Computed values

L12 TaRh₃ in Pm3̄m / vdW-DF-cx / theoretical band-gap energy: 0.00 eV
Ga₂NAs in P3m1 / PET-OMAD-S (machine-learned potential) / V/N: 16.7 Å³/atom
MnFePtNi in Pmmm / PBE (remark: not the ground state) / electronic DOS in a window of about ±0.2 eV centered on the Fermi energy: 1.078 states/eV per atom / ⟨vF⟩: 3.023 10⁵ m/s / spin polarisation near the Fermi level: 28.98 % / largest local spin magnetic moment μ_spin: 2.584 μ_B
Rb2AuCuO2 in C2/m / PBE+U+D4 / V/N: 25.8 Å³/atom
Cu3Au-type MnPd₃ / PBEsol / electronic DOS in a window of about ±0.2 eV centered on the Fermi energy: 1.092 states/eV per atom / ⟨vF⟩: 3.006 10⁵ m/s / spin polarisation near the Fermi level: 4.80 % / largest local spin magnetic moment μ_spin: 3.743 μ_B; vs observed: MnPd3 (long-period Cu3Au-type superlattice, I4/mmm): ordered moment 4.1 μB (powder, for Mn, neutron diffraction)
TiWCP in R3m / PBEsol / V/N: 12.4 Å³/atom
Ba₂ZnGe₂O₇ in P4̄2₁m / r2SCAN / harmonic mean of the directional hole effective masses: 3.086 m_e
α-SnSe / LDA / isotropic shear modulus μ (Hill approximation): 25.19 GPa / aggregate Young's modulus Y (VRH): 63.94 GPa / VRH Poisson's ratio: 0.269; vs observed: shear modulus 16 GPa (α), Young's modulus 39 GPa (α), Poisson's ratio 0.37 (ultrasonic pulse echo)